DFT results

monoclinic ZrO2(001), 5.2-Å-thick slab by SevenNet-l3i5 (machine-learned potential) → specific surface energy 1.0 J m⁻² [measured: ZrO2 (monoclinic, P21/c): mean surface energy = 3.4 J/m² (surface enthalpy, anhydrous surface, averaged over facets, calorimetry on nanoparticles)]
C14 Laves phase ScTc2 (space group P63/mmc), (10-10) surface, 9.0 Å film by r2SCAN meta-GGA → average nearest-neighbor distance ⟨d_NN⟩ 2.630 Å, film thickness (nucleus to nucleus) 7.401 Å, minimum nearest-neighbour distance 2.404 Å
MgIn2O4 (space group Imma), Pb substituting for In (6-fold site), 1 in 8 by OFR2 (remark: doubtful: it includes the strain energy of another functional's geometry) → energy of substitution 2.5 eV
CuZn2Al (space group Pmmn) by r2SCAN meta-GGA → E_f -0.1 eV per atom
monoclinic Cu4Zn8Sn (space group C2/m), Hg atom occupying a Zn lattice site (14-fold site), 1 in every 16 substituted by r2SCAN+SOC → DOS within ~0.4 eV of E_F 0.283 states/eV per atom
HfZrS2Se2, Te atom occupying a S lattice site (next to 2 Hf and 1 Zr) in a sheet, 1 in every 12 substituted by DFT (PBEsol) (remark: doubtful) → ionisation energy 5.6 eV
orthorhombic Cd8S5SeTe2 (space group Pmm2), neutral Se on the Te site, 32-site supercell by r2SCAN meta-GGA → mean outward relaxation of the nearest neighbours around the defect -0.129 Å, greatest distance moved by any host atom 0.132 Å
monoclinic La3CuO6(110) (space group P2/m), 12.6-Å-thick slab by DFT-LDA → electron affinity 4.8 eV
monoclinic La3Pd4Ge4 (space group C2/m), Bi atom occupying a Ge lattice site (5-fold site), 1 in every 12 substituted by r2SCAN+SOC (remark: doubtful: it includes the strain energy of another functional's geometry) → energy of substitution 0.7 eV
rhombohedral Cd4SnS3Te2(11-20) (space group R3m), 8.3-Å-thick slab by BEEF-vdW → ionisation energy 5.4 eV
monoclinic Mn3Zn2Ga2 (space group C2/m) by r2SCAN meta-GGA → magnetic moment 1.3 Bohr magnetons per atom
trigonal PdNiCuIn2(11-20) (space group P3m1), 6.4-Å-thick slab by r2SCAN meta-GGA → specific surface energy 1.1 J m⁻²
rhombohedral YScAsSe (space group R3m) by DFT (PBEsol) → DOS within ~0.4 eV of E_F 0.458 states/eV per atom
monoclinic Y3Ru2Ge4(010) (space group C2/m), 8.6-Å-thick slab by N12 → DOS within ~0.2 eV of E_F 0.696 states/eV per atom
triclinic Pt4Cu2Al9 (space group P-1) by DFT-LDA → DOS within ~0.4 eV of E_F 0.217 states/eV per atom
rhombohedral CdZn2S3 (space group R3m), Sb atom occupying a Zn lattice site (site 1 of 2), 1 in every 8 substituted by r2SCAN+D3(BJ) → calculated max. energy gap near E_F 0.536 eV, calculated energy gap between occupied and unoccupied states 0.054 eV
rhombohedral Rh2Pd3(10-11) (space group R-3m), 9.4-Å-thick slab by HSE06 hybrid DFT → DOS within ~0.2 eV of E_F 0.909 states/eV per atom
orthorhombic Co3PdZr2Si4 (space group C222) by r2SCAN meta-GGA → cell volume per atom 14 Å³/atom
3R-CuGaO2(10-10), 4.3-Å-thick slab by r2SCAN+D4 → specific surface energy 2.2 J m⁻²
hexagonal Mg3BN3 (space group P63/m) by PBEsol+D3(BJ) → CBM effective mass 0.32 m_0
rhombohedral InAl2B2As5(11-20) (space group R3m), 7.6-Å-thick slab by r2SCAN meta-GGA → electron affinity 4.3 eV
NbPt4Pd2, (110) film, thickness t ≈ 11 Å (ordered-cell indices), Au substitution at the outermost Pd sites by r2SCAN-L → DOS within ~0.2 eV of E_F 0.658 states/eV per atom
tetragonal Y5IrZn4 (space group P4/mmm), neutral Zn on the Y site (site 3 of 3), 40-atom simulation cell, with respect to the elemental phases by vdW-DF2 (remark: doubtful: it includes the strain energy of another functional's geometry) → E_form 1.3 eV
cubic Sc4Sn3 (space group I-43d), neutral Sc self-interstitial, 28-site supercell, μ_Sn at the Sn-rich limit by r2SCAN meta-GGA → E_form 4.0 eV
cubic Ba2UCoO6 (space group Fm-3m) by DFT (PBEsol) → E_f -2.7 eV per atom
cubic HgSnBi2(110) (space group Fm-3m), 13.5-Å-thick slab by r2SCAN+SOC → vacuum work function 4.1 eV
cubic Mn2RhGa (space group F-43m), Ge atom occupying a Ga lattice site, 1 in every 8 substituted by DFT (PBEsol) (remark: not the ground state; doubtful) → DOS within ~0.4 eV of E_F 0.658 states/eV per atom, spin polarization near the Fermi level 45.96 %, net magnetic moment of the simulation cell (spin only) 16.74 μ_B, maximum spin magnetic moment on a single atom 3.074 μ_B
tetragonal CdHgZn2Te4 (space group I-4) by DFT (PBEsol) → longitudinal sound velocity v_l (polycrystalline) 3.321 km s⁻¹, S-wave velocity of the polycrystalline material 1.703 km s⁻¹, θ_D from the mean sound velocity 180.9 K
CrI3, Ti atom occupying a Cr lattice site in a sheet, 1 in every 8 substituted by BLYP → net magnetic moment of the simulation cell (spin only) 22 μ_B, maximum spin magnetic moment on a single atom 3.175 μ_B
tetragonal BaIrGa6 (space group P4/mmm) by DFT (PBEsol) → DOS within ~0.4 eV of E_F 0.393 states/eV per atom
ScNbAs (space group P4/nmm), Mo substituting for Nb, 1 in 8 by r2SCAN meta-GGA → unit-cell parameter a 3.843 Å, unit cell dimension c 7.435 Å, average bond length at the dopant site (8 nearest neighbors) 2.719 Å, atomic volume change ΔΩ/Ω_0 -0.880 %
monoclinic Ba2Sc2O5 (space group Cm) by HISS → calculated max. energy gap near E_F 4.931 eV, calculated energy gap between occupied and unoccupied states 4.931 eV